According to r²SCAN, Ni interstitial migration in WSi₂ (space group I4/mmm) has a magnetic moment of Ni (at the transition state) of 0.0 μB, a relaxation volume (at the transition state) of 19.3 Å³, a shortest Ni-Si distance (at the transition state) of 2.01 Å and a shortest Ni-W distance (at the transition state) of 2.33 Å.
According to RPBE, regular In-O bond near the a-Al₂O₃/a-InGaZnO₄ interface (3.3 Å into the amorphous InGaZnO4 from interface 2, total charge 0, reaction: In-O + HF → In-F + H-O) (remark: one path at one site in one model; the start was held apart, and is no minimum; the start is hardly a minimum; more than one step, with one saddle converged; the path dips below its start; not checked against measurements) has a forward barrier of 0.15 eV.
According to r2SCAN+rVV10, the reaction Hf-N-H* + BCl3 → Hf-N-BCl2* + HCl (next cycle's ligand exchange; following N-H* + HfCl4 → N-HfCl3* + HCl and then N-HfCl3* + NH3 → N-HfCl2(NH2)* + HCl and then N-HfCl2(NH2)* + NH3 → N-HfCl(NH2)2* + HCl and then N-HfCl(NH2)2* + NH3 → N-Hf(NH2)3* + HCl; the grafted Hf is bonded to one N and two NH2 of the surface) on β-Si3N4(0001) with 6.0 NH2 and 6.0 NH per nm² (1.50 nm² cell) has a zero-point correction to the activation barrier (from an intermediate) of -0.16 eV, a zero-point correction to the transition-state energy (relative to the separated reactants) of 0.09 eV, a zero-point correction to the adsorption energy before reaction of 0.11 eV and a zero-point correction to the reaction energy (from the separated reactants to the separated products) of -0.09 eV.
According to TASK on r2SCAN geometries, ZnO (P63mc) with Br on 6.25% of the O sites (2.6×10²¹ cm⁻³) (periodic array of neutral dopants, at the undoped r2SCAN lattice, no spin-orbit coupling) (remark: the same calculation in HSE06 missed its lab check; the Fermi level is uncertain) has a Fermi level above the valence band edge of 3.535 eV and a rise of the absorption edge of 1.704 eV.
According to r2SCAN+rVV10, pseudomorphic Zn on bare ZrN(100) (remark: this method missed its lab check on wetting) has an energy per atom to add monolayer 1 from the unstrained bulk metal (negative if it wets) of 0.44 eV, an energy per atom to add monolayer 2 from the unstrained bulk metal of 0.07 eV, an energy per atom to add monolayer 3 from the unstrained bulk metal of 0.18 eV, a change in surface energy from the first monolayer, against the bulk metal of 0.67 J/m² and a binding energy per atom of the first monolayer against free atoms (positive if bound) of 1.25 eV.
At the r2SCAN on HSE06 geometries level, C on Si's site next to a vacancy of Si in alpha-quartz SiO2 (space group P3221) (charge -3, spin 1/2, about C1 symmetry, nucleus: O with 2 Si at 1.59 to 1.64 Å, 4.84 Å from the atom with the most spin) (remark: HSE06, which gave the structure, may spread the hole too far) shows a quadrupole coupling eQVzz/h of ¹⁷O of -5.24 MHz and a net spin on the atom (in its Voronoi cell) of 0.018 electrons.
According to rev-vdW-DF2, the reaction Ru(hfac)* → Ru* + hfac* on Ru(0001) (hfac: hexafluoroacetylacetonate) (remark: this method missed its lab check; an earlier saddle may be higher) has an activation barrier from the adsorbed reactant of 0.21 eV.
According to HSE06 on r2SCAN geometries, an In atom (bonded to 6 O at 2.07 to 2.28 Å) in non-crystalline InGaZnO₄ (undefected host, quenched structure no. 2) (remark: such values missed their lab check, which had only other elements; a learned potential made the glass) has a quadrupole coupling C_Q of ¹¹⁵In of -160 MHz.
At the harmonic transition-state theory on optB88-vdW//rev-vdW-DF2 level, the Langmuir–Hinshelwood step SiCH₃* + H* → CH₄* + Si* on Si-terminated Mo₃Si(110) (remark: the same calculation in rev-vdW-DF2 missed its lab check on barriers) shows a log10 of the forward rate constant in s⁻¹ (200 °C, per site at unit coverages) of -5.9, a log10 of the forward rate constant in s⁻¹ (300 °C, per site at unit coverages) of -2.6, a log10 of the forward rate constant in s⁻¹ (400 °C, per site at unit coverages) of -0.3 and a log10 of the backward rate constant in s⁻¹ (300 °C, per site at unit coverages) of -6.0.
According to ωB97M-V/SMD//B3LYP-D4, F⁻ attack on a Ge(OH)F₂-OGe(OH)₃ cluster representing GeO₂ with Ge–O bond rupture in aqueous medium (3 additional explicit H₂O, etchant at 1 mol L⁻¹, associative reaction path) (remark: this method missed its lab check) has a Gibbs energy of the fourth transition state relative to the separated reactants (Ge-O breaks, 25 °C) of -23.5 kJ/mol and a Gibbs energy of the product complex relative to the separated reactants (25 °C) of -41.1 kJ/mol.
According to scalar-relativistic r2SCAN, an isolated pair of neutral Ba and Hf atoms (lowest electronic state found, spin-unrestricted) has an expectation value of S² (2.6 Å apart) of 6.08.
At the PBEsol level, vacancy-compensated Sr-doped Pca2₁ ZrO₂, Sr on 3.12% of cation sites and vacancies on 1.56% of O sites ((111)-oriented film at +2% biaxial strain, single Zr₃₁SrO₆₃ special quasirandom structure, lowest unconstrained polarization-switching path found for 32 formula units) (remark: not checked against measurements) shows a switching barrier of 24.3 meV per formula unit.